r2SCAN+D4 run on CsGaH4 (space group Pnma), neutral Ga vacancy, 48-atom cell finished: net spin magnetic moment per cell = 1 μ_B, largest local spin magnetic moment μ_spin = 0.015 μ_B
r²SCAN run on cubic barium silicide (BaSi₂) (space group P4₃32, cubic), Mn replacing Si (Mn_Si), 1/16 substitution (remark: doubtful: the moment doesn't fit the electron count, so bands are partly filled on this k-mesh) finished: net spin magnetic moment per cell = 4.111 μ_B, largest local spin magnetic moment μ_spin = 3.918 μ_B
GAM run on PuAl2 (space group Fd-3m), La substituting for Pu, 1 in 16 (remark: doubtful: the moment doesn't fit the electron count, so bands are partly filled on this k-mesh) finished: net spin magnetic moment per cell = 5.282 μ_B, largest local spin magnetic moment μ_spin = 5.332 μ_B
GGA-PBEsol run on rhombohedral NiBa₄O₆ (space group R-3c, rhombohedral), neutral vacant Ni site (Va_Ni), 44-atom supercell (remark: doubtful: the moment doesn't fit the electron count, so bands are partly filled on this k-mesh) finished: net spin magnetic moment per cell = 3.681 μ_B, largest local spin magnetic moment μ_spin = 0.197 μ_B